ScZnCoGa in No. 216 was studied in SevenNet-0 (machine-learned potential), where its lowest ω_opt(Γ) (< 0 if imaginary) equals 70.81 cm⁻¹.